Relaxed structures from a DFT study of these cases:
- C on O's site with added H near the interface of amorphous HfO2 on amorphous InGa3Zn2O8
- C on O's site near the interface of amorphous HfO2 on amorphous InGa3Zn2O8

They can include metastable forms and reference structures, such as a clean host or a free molecule. Learned potentials proposed many of the starting structures, and made any amorphous part.

A periodic cell (CGa30Hf40In10O159Zn20, charge -1, net moment 1 μB), relaxed in HSE06:
260
Lattice="11 0 0 0 11 0 0 0 25.96" pbc="T T T"
O 6.319 8.379 0.017
Ga 0.882 4.856 0.179
O 0.65 1.335 0.378
Ga 1.83 9.335 0.559
O 4.527 5.756 0.723
O 4.3 10.983 0.652
O 0.61 7.985 0.779
O 10.283 5.829 0.944
O 3.478 8.461 0.907
Zn 4.77 1.887 0.998
In 9.759 2.437 1.106
O 7.716 9.963 1.325
Zn 7.297 0.856 1.704
O 1.846 5.49 1.671
O 7.206 5.852 1.71
Zn 7.103 7.96 1.801
In 9.783 9.829 1.852
O 1.021 10.342 1.922
Ga 1.404 1.281 2.139
O 6.247 2.604 2.13
Zn 5.746 4.564 2.115
Ga 4.522 9.767 2.084
O 3.157 2.014 2.175
Ga 0.524 6.752 2.264
O 9.072 7.789 2.327
O 0.592 3.013 2.403
O 9.358 0.869 2.482
Ga 8.915 5.589 2.54
In 3.48 6.76 2.455
O 8.913 3.708 2.564
Zn 2.628 3.83 2.691
O 5.239 8.07 2.857
O 5.775 0.047 2.97
O 1.722 7.848 3.13
O 4.244 4.895 3.346
O 3.341 10.155 3.439
O 10.61 5.767 3.547
Zn 7.584 2.824 3.637
Zn 4.03 0.986 3.712
Ga 1.509 9.66 3.717
Ga 0.182 4.048 3.917
O 10.298 9.649 3.976
O 1.199 0.739 4.061
O 8.189 6.061 4.274
Ga 6.764 10.651 4.446
In 10.116 0.792 4.525
In 9.072 7.952 4.484
O 1.922 4.267 4.553
O 7.123 8.886 4.64
Ga 5.477 7.875 4.707
O 3.485 6.879 4.843
O 8.04 0.968 4.929
O 6.583 3.601 5.024
O 10.323 2.925 5.082
Ga 3.49 5.039 5.139
O 3.69 1.95 5.273
Ga 7.238 5.19 5.546
O 1.616 9.291 5.551
O 5.921 6.442 5.717
O 5.878 0.225 5.939
In 1.912 1.264 6.054
Zn 5.105 2.879 6.136
Ga 2.771 8.02 6.076
O 4.581 8.675 6.29
O 9.747 7.885 6.428
O 10.851 0.329 6.541
Zn 0.037 9.301 6.68
Ga 7.48 1.042 6.776
O 4.108 4.509 6.793
Ga 10.537 3.345 6.875
Ga 4.745 10.354 7.073
O 10.538 5.131 7.198
O 7.97 5.159 7.245
O 1.141 2.617 7.429
Zn 5.655 7.204 7.432
O 3.038 10.977 7.367
O 6.367 2.303 7.518
O 9.15 2.293 7.605
Ga 9.108 6.607 7.596
O 2.022 7.451 7.641
O 8.377 10.716 7.751
Ga 9.983 0.601 8.226
Zn 0.909 5.893 8.153
O 7.415 7.632 8.194
O 5.843 10.363 8.509
O 0.374 9.815 8.628
In 7.729 3.575 8.679
Ga 4.26 4.665 8.714
Ga 7.45 9.39 8.818
O 4.511 6.64 8.887
Ga 2.198 10.346 8.904
Zn 5.485 1.506 9.109
Zn 1.963 2.521 9.203
O 3.897 2.922 9.243
O 10.165 6.9 9.179
O 6.066 4.681 9.413
Ga 2.796 7.385 9.393
O 2.288 5.492 9.47
O 3.462 9.142 9.507
O 1.971 0.734 9.986
O 7.211 1.995 10.027
Ga 10.696 8.725 10.007
O 9.941 0.923 10.059
O 8.9 9.332 10.131
In 6.31 6.595 10.214
O 8.808 4.185 10.484
O 6.367 8.787 10.454
O 4.778 0.6 10.608
O 0.783 3.256 10.579
O 1.323 7.898 10.577
Ga 9.522 5.884 10.659
Ga 4.804 9.812 10.678
Ga 8.318 0.884 10.957
Zn 0.583 0.535 11.198
Ga 1.663 4.794 11.151
O 8.131 6.887 11.181
In 4.204 2.245 11.642
Zn 7.307 3.467 11.636
O 3.302 4.213 11.66
O 10.993 5.523 11.667
Ga 7.876 8.819 11.667
O 0.064 9.651 11.836
O 5.148 6.624 11.924
In 10.298 3.114 12.069
O 7.57 10.708 12.167
O 4.419 9.364 12.399
O 8.5 2.014 12.47
Ga 1.105 8.13 12.497
Ga 4.627 5.051 12.596
C 5.711 3.429 12.695
O 2.988 1.141 12.929
O 0.149 1.289 12.946
O 2.042 6.512 12.908
Zn 5.632 8.062 13.187
O 1.135 3.788 13.337
O 7.533 8.29 13.37
O 10.557 7.531 13.461
Zn 10.352 10.453 13.452
Zn 3.37 10.327 13.598
O 9.541 4.346 13.654
Hf 0.184 5.604 13.816
Hf 7.393 0.873 14.024
Hf 1.741 2.105 14.1
O 2.064 8.777 14.103
O 4.207 5.371 14.395
Zn 8.934 7.645 14.511
Hf 3.071 7.006 14.686
O 8.829 10.744 14.689
O 5.725 1.906 14.942
O 4.862 7.971 14.965
Hf 5.156 3.82 15.233
O 0.239 10.534 15.17
O 6.149 10.501 15.231
O 8.543 2.181 15.264
O 1.577 5.736 15.324
O 3.136 2.944 15.482
O 6.942 4.893 15.514
O 3.03 10.891 15.459
Hf 8.797 4.201 15.593
O 9.985 5.915 15.585
O 0.672 1.937 15.819
Hf 9.936 0.864 16.079
O 7.989 7.871 16.172
Hf 1.518 9.463 16.17
Hf 4.742 0.579 16.288
Hf 6.161 8.746 16.359
O 2.633 7.698 16.609
O 10.923 8.082 16.801
O 10.967 4.031 16.984
Hf 0.559 6.14 17.009
Hf 1.857 2.991 17.183
O 5.25 3.992 17.21
O 4.743 9.786 17.473
O 9.932 10.41 17.547
O 8.402 4.336 17.596
O 5.452 7.207 17.595
O 6.038 1.181 17.737
Hf 6.754 5.579 17.839
Hf 9.069 8.498 17.812
O 3.504 1.796 17.875
O 9.536 1.854 17.871
O 2.125 10.079 17.937
O 2.125 4.862 17.991
O 7.332 9.606 18.025
Hf 3.628 8.113 18.409
O 1.05 1.751 18.637
O 8.165 6.822 18.712
Hf 10.024 3.662 18.802
Hf 5.262 2.787 18.875
O 10.722 5.772 18.878
O 1.667 7.578 19.082
Hf 10.168 0.484 19.24
Hf 2.691 0.48 19.341
Hf 6.561 0.016 19.361
O 6.085 4.729 19.49
O 3.82 6.426 19.638
O 10.077 8.399 19.602
O 6.962 2.103 19.877
Hf 1.768 5.658 19.89
O 4.67 0.946 20.024
O 3.503 9.447 20.026
O 8.81 4.506 20.174
O 0.815 10.741 20.199
O 8.468 10.824 20.173
O 0.713 3.931 20.282
Hf 9.424 6.456 20.423
O 9.876 2.113 20.463
O 4.164 3.434 20.46
Hf 0.863 8.746 20.569
O 6.232 9.801 21.022
O 2.368 1.606 21.15
Hf 4.715 5.329 21.172
Hf 7.636 3.306 21.33
O 0.371 6.761 21.299
O 8.09 7.679 21.36
Hf 0.574 2.359 21.509
O 2.648 5.591 21.727
Hf 4.419 9.058 21.853
Hf 8.178 9.618 21.86
Hf 4.207 2.015 22.033
O 6.601 4.908 22.01
O 5.314 7.19 21.997
O 10.312 9.466 21.988
O 2.313 8.431 22.087
O 9.086 5.613 22.415
O 6.222 2.164 22.534
O 4.23 10.966 22.532
O 4.22 3.98 22.915
Hf 7.244 6.661 22.942
O 8.689 2.815 22.983
O 0.461 3.492 23.134
Hf 1.656 6.768 23.064
O 0.445 0.949 23.237
O 7.264 8.69 23.528
O 8.724 10.746 23.536
Hf 10.723 10.165 23.794
Hf 9.641 4.399 23.908
O 3.169 1.705 24.036
O 0.36 8.202 23.971
O 4.296 8.923 24.015
Hf 7.104 2.202 24.424
O 3.13 6.37 24.393
O 0.33 5.79 24.502
O 5.816 5.972 24.471
Hf 3.932 10.853 24.561
O 6.092 0.299 24.691
Hf 1.269 2.195 24.661
O 8.545 6.495 24.688
Hf 4.151 4.495 24.795
O 1.924 10.274 24.956
O 8.033 3.912 25.103
Hf 7.527 9.961 25.167
O 5.417 3.005 25.409
Hf 10.222 7.355 25.399
Hf 4.659 7.462 25.363
O 10.685 3.497 25.541
O 2.339 3.833 25.463
O 9.646 9.4 25.544
Zn 7.223 5.493 25.81
O 8.228 1.274 25.892

A periodic cell (CGa30Hf40In10O159Zn20, charge -2), relaxed in HSE06:
260
Lattice="11 0 0 0 11 0 0 0 25.96" pbc="T T T"
O 6.308 8.379 0.008
Ga 0.866 4.841 0.178
O 0.647 1.336 0.388
Ga 1.815 9.33 0.566
O 4.516 5.756 0.722
O 4.295 10.993 0.653
O 0.589 7.986 0.779
O 10.268 5.819 0.946
O 3.47 8.468 0.899
Zn 4.761 1.895 1.001
In 9.74 2.443 1.105
O 7.702 9.973 1.317
Zn 7.285 0.867 1.696
O 1.837 5.498 1.655
O 7.2 5.858 1.7
Zn 7.094 7.969 1.794
In 9.774 9.836 1.847
O 1.016 10.345 1.928
Ga 1.398 1.291 2.147
O 6.238 2.621 2.125
Zn 5.741 4.577 2.118
Ga 4.518 9.789 2.087
O 3.151 2.029 2.183
Ga 0.518 6.756 2.259
O 9.063 7.803 2.315
O 0.583 3.026 2.4
In 3.473 6.786 2.437
O 9.352 0.874 2.475
Ga 8.908 5.592 2.535
O 8.896 3.71 2.567
Zn 2.627 3.85 2.682
O 5.238 8.101 2.841
O 5.765 0.078 2.976
O 1.716 7.86 3.115
O 4.234 4.937 3.33
O 3.336 10.174 3.444
O 10.604 5.779 3.541
Zn 4.021 1.008 3.735
Zn 7.557 2.841 3.653
Ga 1.506 9.667 3.725
Ga 0.184 4.067 3.913
O 10.284 9.669 3.973
O 1.196 0.759 4.064
O 8.189 6.078 4.257
In 10.109 0.819 4.522
O 1.922 4.313 4.534
In 9.048 7.977 4.476
Ga 6.757 10.691 4.454
O 7.111 8.926 4.624
Ga 5.445 7.925 4.702
O 3.503 6.952 4.827
O 8.028 1.023 4.916
O 6.541 3.652 5.012
O 10.33 2.963 5.093
Ga 3.483 5.107 5.111
O 3.682 1.994 5.284
Ga 7.227 5.227 5.535
O 1.601 9.278 5.551
O 5.957 6.517 5.709
O 5.88 0.257 5.952
In 1.904 1.316 6.069
Ga 2.776 8.041 6.116
Zn 5.055 2.963 6.192
O 4.579 8.725 6.302
O 9.746 7.904 6.408
O 10.841 0.348 6.521
Zn 0.024 9.321 6.675
Ga 7.472 1.105 6.776
O 4.125 4.651 6.751
Ga 10.537 3.393 6.891
Ga 4.744 10.403 7.098
O 7.996 5.2 7.219
O 10.576 5.166 7.287
O 3.019 10.989 7.344
Zn 5.687 7.263 7.424
O 6.37 2.366 7.507
O 1.108 2.623 7.457
O 9.132 2.336 7.586
Ga 9.143 6.636 7.6
O 2.036 7.443 7.672
O 8.367 10.766 7.732
Ga 9.984 0.65 8.199
O 7.444 7.683 8.193
Zn 0.933 5.876 8.326
O 5.825 10.416 8.545
O 0.357 9.838 8.612
In 7.715 3.638 8.665
Ga 4.245 4.765 8.706
Ga 7.446 9.447 8.81
O 3.886 2.985 8.931
O 4.546 6.732 8.88
Ga 2.178 10.379 8.887
Zn 5.394 1.694 9.134
Zn 2.026 2.58 9.24
O 10.18 6.965 9.194
O 6.057 4.744 9.405
Ga 2.825 7.441 9.419
O 3.457 9.206 9.514
O 2.385 5.552 9.595
O 1.926 0.769 9.947
O 9.938 0.999 10.021
O 7.168 2.089 10.037
Ga 10.677 8.776 10.011
O 8.886 9.429 10.126
In 6.338 6.655 10.209
O 8.806 4.258 10.446
O 6.36 8.833 10.443
O 4.699 0.702 10.6
O 0.903 3.365 10.595
O 1.321 7.951 10.575
Ga 4.825 9.904 10.649
Ga 9.533 5.95 10.678
Ga 8.307 0.951 10.911
Zn 0.566 0.548 11.171
O 8.153 6.976 11.175
Ga 1.849 4.813 11.376
Zn 7.343 3.54 11.638
O 3.538 4.073 11.637
O 10.967 5.506 11.685
Ga 7.847 8.948 11.66
O 0.033 9.668 11.831
In 4.483 2.145 11.995
In 10.358 3.186 11.984
O 5.235 6.566 11.956
O 7.458 10.835 12.103
O 8.622 2.06 12.4
O 4.455 9.385 12.366
Ga 1.108 8.117 12.47
Ga 4.924 4.899 12.56
O 2.06 6.424 12.803
O 0.21 1.324 12.912
O 3.046 1.099 13.04
C 6.015 3.309 13.041
Zn 5.646 8.066 13.173
O 1.221 3.845 13.257
O 7.544 8.377 13.347
Zn 10.318 10.54 13.412
O 10.584 7.528 13.463
Zn 3.394 10.25 13.63
O 9.58 4.32 13.686
Hf 0.158 5.601 13.817
Hf 7.337 1.182 13.944
O 2.092 8.68 14.048
Hf 1.75 2.144 14.073
O 4.235 5.263 14.32
Zn 8.959 7.753 14.462
O 8.775 10.925 14.55
Hf 3.112 6.895 14.624
O 4.876 7.869 14.948
O 5.663 1.784 15.134
Hf 5.209 3.753 15.222
O 0.166 10.435 15.166
O 8.511 2.265 15.286
O 1.587 5.702 15.294
O 6.076 10.379 15.291
O 3.105 2.95 15.483
O 3.012 10.768 15.485
Hf 8.795 4.259 15.617
O 6.934 4.962 15.631
O 10.016 5.923 15.609
O 0.657 1.894 15.762
Hf 9.894 0.84 16.03
O 8.03 7.901 16.123
Hf 1.511 9.399 16.143
Hf 4.723 0.441 16.345
Hf 6.164 8.67 16.362
O 2.644 7.624 16.579
O 10.943 8.046 16.825
O 10.987 4 16.976
Hf 0.611 6.12 17.017
Hf 1.852 2.944 17.161
O 5.297 3.917 17.253
O 9.855 10.382 17.505
O 8.423 4.293 17.626
O 5.446 7.105 17.598
O 4.731 9.662 17.555
O 6.011 1.086 17.786
O 9.528 1.824 17.841
Hf 9.067 8.448 17.805
O 3.478 1.74 17.883
Hf 6.731 5.485 17.859
O 2.07 10.031 17.926
O 2.147 4.803 17.993
O 7.31 9.511 18.058
Hf 3.632 8.019 18.39
O 1.02 1.697 18.616
O 8.174 6.769 18.696
Hf 10.036 3.616 18.791
Hf 5.243 2.707 18.888
O 10.737 5.719 18.875
O 1.669 7.49 19.049
Hf 10.153 0.441 19.197
Hf 2.651 0.427 19.335
Hf 6.545 10.933 19.373
O 6.125 4.617 19.561
O 3.829 6.352 19.647
O 10.098 8.361 19.59
O 6.94 2.024 19.893
Hf 1.771 5.585 19.895
O 4.625 0.881 20.045
O 3.414 9.368 20.037
O 8.842 4.464 20.199
O 0.783 10.701 20.195
O 8.461 10.766 20.161
O 0.718 3.871 20.288
O 9.865 2.056 20.435
Hf 9.43 6.428 20.408
O 4.13 3.391 20.463
Hf 0.9 8.701 20.531
O 6.207 9.752 21.044
O 2.332 1.557 21.15
Hf 4.708 5.279 21.194
Hf 7.588 3.295 21.288
O 0.379 6.728 21.284
O 8.077 7.651 21.34
Hf 0.539 2.3 21.508
O 2.639 5.558 21.739
Hf 4.389 9.022 21.853
Hf 8.184 9.585 21.852
Hf 4.176 1.972 22.024
O 6.592 4.889 22.049
O 5.293 7.161 22
O 10.309 9.422 21.984
O 2.291 8.402 22.11
O 9.093 5.624 22.421
O 6.187 2.143 22.528
O 4.198 10.931 22.535
O 8.658 2.811 22.949
O 4.202 3.951 22.92
Hf 7.241 6.648 22.937
O 0.436 3.459 23.127
Hf 1.635 6.737 23.062
O 0.429 0.922 23.245
O 7.266 8.67 23.526
O 8.72 10.727 23.524
Hf 10.714 10.131 23.781
Hf 9.627 4.374 23.885
O 3.151 1.681 24.035
O 0.348 8.174 23.979
O 4.284 8.904 24.013
Hf 7.083 2.194 24.402
O 3.116 6.355 24.395
O 0.312 5.767 24.504
O 5.803 5.96 24.474
Hf 3.919 10.834 24.561
O 6.08 0.286 24.678
Hf 1.254 2.179 24.661
O 8.525 6.488 24.693
Hf 4.137 4.486 24.791
O 1.912 10.259 24.959
O 8.022 3.897 25.088
Hf 7.519 9.955 25.157
O 5.405 2.997 25.403
Hf 10.203 7.337 25.401
Hf 4.652 7.45 25.359
O 10.668 3.485 25.536
O 2.325 3.817 25.461
O 9.633 9.389 25.539
Zn 7.213 5.474 25.805
O 8.212 1.272 25.879

A periodic cell (CGa30Hf40In10O159Zn20, charge +5, net moment 1 μB), relaxed in HSE06:
260
Lattice="11 0 0 0 11 0 0 0 25.96" pbc="T T T"
O 8.262 1.245 0.005
O 6.43 8.35 0.073
Ga 0.919 4.858 0.21
O 0.666 1.34 0.458
Ga 1.867 9.326 0.597
O 4.379 0.004 0.657
O 4.588 5.76 0.704
O 0.59 8.016 0.792
O 3.539 8.472 0.902
Zn 4.771 1.924 0.997
O 10.262 5.861 0.976
O 7.744 10.242 1.137
In 9.826 2.459 1.201
O 1.881 5.537 1.67
O 7.293 5.809 1.666
Zn 7.278 1.023 1.786
Zn 7.077 7.798 1.847
In 9.85 9.88 1.857
O 1.065 10.355 1.951
Zn 5.783 4.587 2.062
Ga 4.588 9.818 2.11
Ga 1.465 1.314 2.184
O 3.204 2.055 2.202
O 6.224 2.654 2.211
Ga 0.572 6.79 2.273
O 8.964 8 2.321
O 0.66 3.081 2.441
In 3.525 6.817 2.441
O 9.375 0.863 2.514
O 8.914 3.683 2.641
Ga 8.951 5.54 2.579
Zn 2.682 3.878 2.705
O 5.325 8.109 2.845
O 5.863 0.073 3.009
O 1.772 7.888 3.133
O 4.313 4.949 3.317
O 3.398 10.222 3.449
O 10.622 5.833 3.551
Zn 4.117 1.053 3.734
Ga 1.564 9.7 3.727
Zn 7.548 2.914 3.76
Ga 0.274 4.136 3.941
O 10.346 9.701 4.031
O 1.226 0.8 4.074
O 8.192 6.135 4.271
In 10.139 0.853 4.534
In 9.08 8.031 4.492
Ga 6.811 10.72 4.527
O 1.994 4.442 4.587
Ga 5.537 7.895 4.709
O 7.145 8.954 4.748
O 3.633 6.997 4.786
O 8.071 1.085 4.959
O 10.39 3.01 5.083
Ga 3.646 5.144 5.077
O 6.644 3.707 5.209
O 3.73 2.081 5.266
O 1.688 9.371 5.562
Ga 7.373 5.303 5.68
O 5.946 6.452 5.776
O 5.902 0.41 5.966
In 1.945 1.37 6.013
Ga 2.866 8.113 6.032
Zn 5.12 2.936 6.217
O 4.64 8.819 6.271
O 9.836 7.944 6.422
O 10.914 0.432 6.574
Zn 0.077 9.4 6.62
Ga 7.493 1.257 6.794
Ga 10.538 3.472 6.847
O 3.844 4.634 6.883
Ga 4.745 10.512 7.04
O 10.978 5.207 7.208
O 8.282 5.255 7.318
O 3.033 0.091 7.351
O 1.203 2.793 7.368
Zn 1.869 5.35 7.436
Zn 5.681 7.426 7.386
Ga 9.67 6.508 7.52
O 2.215 7.332 7.547
O 9.181 2.431 7.586
O 6.373 2.454 7.649
O 8.366 10.885 7.756
Ga 9.991 0.787 8.172
O 7.283 7.847 8.334
O 0.461 9.792 8.621
O 5.72 10.532 8.569
Ga 4.388 4.714 8.795
Ga 7.333 9.61 8.795
In 7.785 3.586 8.861
O 4.649 6.742 8.865
Ga 2.217 10.438 8.863
Zn 2.004 2.762 9.06
Zn 5.609 1.491 9.324
O 3.999 2.918 9.3
O 10.178 7.127 9.257
Ga 2.923 7.394 9.301
O 2.62 5.357 9.368
O 6.128 4.719 9.608
O 3.369 9.219 9.622
O 2.003 0.893 9.923
Ga 10.474 8.874 9.868
O 10.183 1.124 10.033
O 7.445 1.776 9.983
In 6.417 6.857 10.105
O 8.784 9.715 10.139
O 9.208 4.21 10.238
Ga 9.553 5.973 10.611
O 6.403 9.035 10.604
Ga 8.528 0.613 10.759
O 1.724 7.307 10.809
Ga 4.736 9.854 10.815
O 4.887 0.648 10.932
O 1.488 3.413 10.856
Ga 1.781 5.347 11.051
O 8.252 7.071 11.198
Zn 0.744 0.383 11.288
In 3.382 1.964 11.273
In 10.496 3.147 11.639
O 10.969 5.382 11.629
O 0.101 9.497 11.571
Zn 5.669 4.506 11.676
O 5.35 6.375 11.807
Ga 7.872 8.883 11.773
O 4.06 3.523 12.39
Ga 1.053 8.085 12.387
O 8.204 10.811 12.422
O 4.462 9.205 12.49
O 2.438 0.664 12.694
O 10.79 1.344 12.769
O 7.24 2.25 12.812
C 6.835 3.428 12.849
O 2.177 5.809 12.935
Zn 5.593 7.721 13.125
O 10.606 7.371 13.326
Zn 9.989 10.585 13.401
O 9.604 4.019 13.52
O 7.471 8.352 13.476
O 1.176 3.46 13.59
Ga 2.895 4.136 13.625
Zn 3.304 10.103 13.61
Hf 0.098 5.413 13.714
O 2.044 8.5 13.91
O 6.862 4.037 14.031
Hf 7.264 0.7 14.294
Hf 1.477 1.488 14.257
Zn 8.864 7.551 14.486
O 4.048 5.146 14.719
Hf 3.029 6.954 14.81
O 0.316 10.795 14.907
O 4.877 7.749 14.98
O 5.621 1.838 15.069
O 8.754 10.617 15.057
O 3.055 2.652 15.2
O 9.677 5.878 15.24
O 5.96 10.401 15.172
Hf 8.611 4.087 15.299
O 8.438 2.079 15.362
O 1.355 5.724 15.369
O 2.826 10.872 15.387
Hf 5.206 3.748 15.513
O 0.586 2.098 16.05
Hf 9.907 0.929 16.213
Hf 4.595 0.503 16.341
O 7.833 7.64 16.311
Hf 6.111 8.719 16.314
Hf 1.229 9.486 16.336
O 6.888 4.64 16.427
O 2.574 7.871 16.555
O 10.757 7.912 16.679
Hf 0.04 5.875 16.881
O 9.86 4.147 16.982
Hf 2.194 2.862 17.146
O 4.34 3.702 17.275
O 4.704 9.751 17.427
O 10.386 10.33 17.397
O 5.991 1.192 17.716
O 5.384 7.314 17.715
Hf 9.072 8.565 17.781
O 3.456 1.447 17.855
O 1.538 4.596 17.892
O 7.432 9.74 17.922
O 9.484 1.643 18.047
Hf 6.764 5.944 17.975
O 2.08 10.03 17.983
Hf 3.49 8.179 18.425
O 1.106 1.915 18.679
O 8.34 6.867 18.776
Hf 5.254 2.771 18.911
Hf 10.403 3.381 18.894
O 10.729 5.809 18.903
O 1.605 7.657 19.169
O 5.969 4.763 19.271
Hf 6.575 0.078 19.388
Hf 10.155 0.198 19.361
Hf 2.712 0.426 19.478
O 3.657 6.301 19.479
O 10.065 8.925 19.513
O 8.817 4.279 19.824
O 6.972 2.137 19.886
Hf 1.679 5.694 19.856
O 3.519 9.479 20.045
O 4.707 0.96 20.053
O 0.887 10.781 20.329
O 8.401 10.869 20.279
O 10.008 1.946 20.515
O 4.141 3.405 20.452
O 0.66 3.957 20.463
Hf 9.447 6.158 20.468
Hf 0.833 8.761 20.683
O 6.241 9.715 20.952
Hf 4.614 5.306 21.113
O 2.43 1.606 21.205
O 0.286 6.771 21.298
Hf 7.761 3.282 21.371
O 8.247 7.526 21.377
Hf 0.623 2.253 21.634
O 2.593 5.617 21.687
O 6.555 4.865 21.811
Hf 8.182 9.504 21.831
O 5.298 7.138 21.911
Hf 4.459 9.057 21.883
O 10.316 9.443 22.017
Hf 4.252 2.03 22.094
O 2.337 8.419 22.106
O 8.988 5.174 22.23
O 6.272 2.209 22.535
O 4.273 10.965 22.547
O 4.216 4.015 22.901
Hf 7.188 6.544 22.854
O 8.737 2.686 23.056
Hf 1.695 6.753 23.113
O 0.503 3.435 23.226
O 0.472 0.906 23.312
O 7.192 8.585 23.444
O 8.695 10.665 23.491
Hf 10.716 10.129 23.835
Hf 9.673 4.313 23.963
O 0.391 8.186 23.993
O 4.366 8.915 24.027
O 3.214 1.71 24.062
Hf 7.12 2.15 24.421
O 5.876 5.953 24.443
O 3.186 6.382 24.397
O 0.363 5.768 24.521
O 8.648 6.35 24.491
O 6.125 0.286 24.644
Hf 3.944 10.843 24.586
Hf 1.314 2.174 24.74
Hf 4.175 4.482 24.806
Hf 7.505 9.895 25.044
O 1.959 10.278 24.998
O 8.082 3.824 25.162
O 5.45 2.999 25.406
Hf 10.221 7.323 25.399
Hf 4.728 7.457 25.374
O 2.38 3.827 25.504
O 9.607 9.345 25.514
O 10.721 3.495 25.61
Zn 7.307 5.463 25.759
